Calculated properties

Task: estimate the RPBE on rescaled r2SCAN geometries result for a free-standing 1.84 nm thick (111) film of cobalt disilicide (CoSi₂) (space group Fm-3m) (18 atomic layers thick, terminated on each side by Si 0.77 Å above the next Co plane before relaxation, current in the [10-1] direction at 300 K) (remark: not checked against measurements).
Answer: G_ball/W 19.2 G₀/nm, area-normalized ballistic conductance 0.796 ×10¹⁵ S/m², bulk-normalized ballistic conductance per area 1.02 and relative conductivity σ/σ_bulk (constant-τ approximation, same τ for both) 0.759

Task: estimate the PBEsol + non-self-consistent spin-orbit coupling on rescaled r2SCAN geometries result for a free-standing 1.03 nm thick (110) film of PtAl (space group P213) (18 atomic layers, both faces Al-terminated and cut 0.65 Å above the next Al/Pt layer, 300 K, current along [001]) (remark: not checked against measurements).
Answer: G_ball/W 4.72 G₀/nm, area-normalized ballistic conductance 0.354 ×10¹⁵ S/m², bulk-normalized ballistic conductance per area 1.79 and relative conductivity σ/σ_bulk (constant-τ approximation, same τ for both) 1.46